r2SCAN on r2SCAN+rVV10 geometries run on Si(100)-2×1 surface saturated with H–Si–Si–OH dimers, all oriented the same way within a row, surface Si atom (bonded to O and 2 Si, and to O of the adsorbate; 1.4 Å below the adsorbate-free surface's top heavy atom) beside reacted butanal (inserted into a surface Si-Si bond), adsorption density 0.85 nm⁻² (remark: other products may be lower) finished: Bader effective charge of silicon in the ground state = 1.67 e, Q_Bader of Si (final state, incl. core-hole charge) = 0.87 e
r2SCAN on r2SCAN+rVV10 geometries run on dried a-SiO₂ slab with a free OH coverage of 1.4 nm⁻² and strained Si exposed at the surface, surface Si atom (bonded to 4 O, and to S of the adsorbate; 1.5 Å below the adsorbate-free surface's top heavy atom) beside intact adsorbed MeSH, adsorption density 0.69 nm⁻² (remark: one small patch, and a learned potential made the glass; the surface is metastable, as it has a lower form) finished: Bader effective charge of silicon in the ground state = 3.16 e, Q_Bader of Si (final state, incl. core-hole charge) = 3.06 e